First-principles data

Compound & Symmetry & System & Method & Remark & Result & experiment \\
\hline
Fe$_{8}$Al$_{2}$Si (iron aluminum silicide) & R$\bar{3}$m & - & r2SCAN & - & maximum atomic magnetic moment μ$_{max}$ 2.65 μ_B; magnetic polarization J 1.68 T; magnitude of the spin polarization at the Fermi level 42 %; energy of the lowest non-ferromagnetic order relative to the ferromagnetic state 28 meV per magnetic atom & - \\
intermetallic Cs$_{5}$K$_{4}$Au & I4/m & - & r2SCAN & the magnetic order is undecided & maximum atomic magnetic moment μ$_{max}$ 0.03 μ_B; magnetic polarization J 0.01 T; magnitude of the spin polarization at the Fermi level 11 % & - \\
InZr$_{4}$N$_{3}$ (indium zirconium nitride) & P6$_{3}$/mmc & - & anisotropic Eliashberg theory in r²SCAN & - & anisotropic Migdal–Eliashberg critical temperature T$_{c}$ (r²SCAN, SOC-corrected where applicable) 0.3 K & - \\
zinc orthovanadate & C2/m & - & r²SCAN+U & - & magnetic moment per atom 0.00 μ_B/atom & - \\
AgSn$_{2}$Se$_{3}$ (silver tin selenide) & Immm & - & r²SCAN+rVV10, for the best-conducting or the mean polarisation & above a zero of ε1 at 1.21 eV that is too damped to count & lowest plasmon energy for the most conductive or the average polarisation 15.91 eV & - \\
aluminum nitride & F$\bar{4}$3m & - & HSE06 & - & calculated band gap 4.55 eV & band gap = 5.34 eV (zinc blende, indirect) \\
barium pyroarsenate & P$\bar{1}$ & - & PBE0 & - & calculated smallest valence-to-conduction band separation at the same k-point 6.38 eV; calculated band gap with SOC 6.36 eV; ρ$_{calc}$ 4.76 g/cm^3; energy above the lowest-energy combination of other phases -19 meV/atom & - \\
CaCdSeS & P3m1 & - & phonons at Γ and the response to a field (r²SCAN+rVV10) & - & static relative permittivity supplied to AMSET 9.8; effective polar optical phonon energy ħω_po 31 meV & - \\
LiCd6 & P4/mmm & - & r2SCAN & - & magnetic moment per atom 0.00 μ_B/atom & - \\
LiCu$_{5}$I$_{6}$ (lithium copper iodide) & C2 & - & r²SCAN with independent particles and HSE06's gap, where absorption reaches 1 per μm & - & optical absorption edge taken at α = 1 μm⁻¹ 3.04 eV & - \\
CaCdO$_{2}$ (calcium cadmium oxide) & P4/mmm & - & r2SCAN & - & modulus of rigidity (G) 69 GPa; elastic modulus 177 GPa & - \\
intermetallic Zr$_{2}$Fe$_{3}$Ir & R$\bar{3}$m & - & r2SCAN & - & magnetic moment per atom 1.11 μ_B/atom & - \\
CuMg$_{2}$V$_{2}$O$_{8}$ (copper magnesium vanadium oxide) & P$\bar{1}$ & - & r²SCAN+U & - & modulus of rigidity (G) 37.4 GPa; elastic modulus 96.5 GPa & - \\
RuAs$_{12}$O$_{20}$ & I23 & - & HSE06 & - & calculated smallest valence-to-conduction band separation at the same k-point 2.52 eV & - \\
ordered Zr$_{0.75}$Ti$_{0.25}$N & Cmmm & spin-orbit: if heavy & phonons alone in r²SCAN, at 300 K & - & phonon-limited electrical resistivity at 300 K (r2SCAN, including any spin-orbit correction) 20.16 μΩ·cm; r2SCAN electron mean free path at 300 K, including any spin-orbit correction 3.6 nm & - \\
Sr$_{2}$Si$_{5}$N$_{8}$ & Pmn2$_{1}$ & - & r2SCAN & - & ρ$_{calc}$ 3.90 g/cm^3; energy above the lowest-energy combination of other phases -48 meV/atom; atomisation energy per atom 5.74 eV/atom & - \\
CaNb2O4 & Pbcm & - & HSE06 & - & enthalpy of formation -2.79 eV/atom & - \\
ordered Ga$_{0.75}$Al$_{0.25}$N & Pmn2$_{1}$ & temperature: 300 & Boltzmann equation in r²SCAN & - & mean phonon thermal conductivity at 300 K calculated with the r2SCAN functional 133.09 W m⁻¹ K⁻¹; κ$_{lat}$ along the lowest-conductivity axis (T = 300 K, BTE, r²SCAN) 129.87 W m⁻¹ K⁻¹; r2SCAN Boltzmann-transport lattice thermal conductivity anisotropy (highest/lowest direction) at 300 K 1.06; average frequency-normalised phonon linewidth at 300 K (Boltzmann transport, r2SCAN) 0.30 %; coherence fraction κ$_{C}$/(κ$_{P}$ + κ$_{C}$) at 300 K from r2SCAN BTE calculations 0.00 % & - \\
Mn2Pd4AlSn & R-3m & gap: HSE06 & Meep, on r²SCAN & - & mask-induced best-focus difference between two pitches 6.9 nm; image contrast of the mask's dense lines 96.1 % & - \\
antiperovskite Er$_{3}$TlC & - & - & r2SCAN & - & modulus of rigidity (G) 77 GPa; elastic modulus 179 GPa & - \\
Ge$_{5}$Te$_{6}$ & C2/m & (010) surface plane & r²SCAN+D4 & - & surface energy γ 0.27 J/m^2 & - \\
Al2CS & P-3m1 & - & the Bethe-Salpeter equation for an X-ray absorption spectrum (on r²SCAN's bands) & - & BSE absorption cross-section at the first C K-edge peak 2.30 Mb & - \\
bismuth selenite & P2$_{1}$/c & - & DD-r²SCANH with spin-orbit coupling & - & calculated band gap 4.84 eV & - \\
ordered Cs$_{0.5}$Na$_{0.5}$F & Cmcm & - & r²SCAN+rVV10 & - & V/N 20.1 Å³/atom & - \\